First-principles data

When B on Al's site next to C on N's site in wurtzite AlN (P63mc) (charge +2, spin 1/2, about Cs symmetry, nucleus: Al with 4 N at 1.86 to 2.02 Å, 3.13 Å from the atom with the most spin, mean of 2 alike) is calculated with HSE06 (remark: the isotropic part lacks core polarization), the isotropic ²⁷Al hyperfine coupling a is 33.7 MHz and the axial ²⁷Al hyperfine coupling b (A∥ = a + 2b) is 3.34 MHz.